LaScHf2O7 [C2, monoclinic] by GGA-PBEsol => mean bond length between the La site and its 6 nearest neighbours 2.400 angstrom